Computed values

aqueous species Bi(OH)(H2O)5²⁺, pentagonal pyramidal, singlet by B3LYP-D4/C-PCM with 12 explicit outer waters → mean Bi–O(hydroxo) distance 2.144 Å, average bismuth–water bond length 2.515 Å, mean number of solute–H···OH₂ hydrogen bonds to the outer waters 11, average number of H-bonds accepted from outer-shell waters 4